Computed values

[r2SCAN] Σ11 (113)[1-10] symmetric tilt grain boundary in fcc Cu, tension normal to the boundary at 0 K, lateral lattice fixed, 22-site bicrystal, minimum width 2.5 Å, boundary spacing 12 Å, 450 eV cutoff: mean lateral stress (at the highest normal stress, tension positive) = 14.0 GPa, shear stress on the boundary plane (at the highest normal stress) = 0.0 GPa
[r2SCAN] interstitial B at the Σ7 (321)[-111] symmetric tilt grain boundary in bcc W, 60-site bicrystal (narrowest width 5.5 Å, GBs 13 Å apart) with one B per 0.38 nm² of GB, stretched normal to the GB plane at 0 K with the lateral cell vectors frozen: mean lateral stress (at the highest normal stress, tension positive) = 22.9 GPa, shear stress on the boundary plane (at the highest normal stress) = 0.0 GPa
[r2SCAN] Bi segregated to a substitutional site at the Σ5 (210)[001] STGB in fcc Al, 32-site bicrystal (narrowest width 4.0 Å, GBs 15 Å apart) with one Bi per 0.18 nm² of GB, stretched normal to the GB plane at 0 K with the lateral cell vectors frozen: mean lateral stress (at the highest normal stress, tension positive) = 2.9 GPa, shear stress on the boundary plane (at the highest normal stress) = 0.0 GPa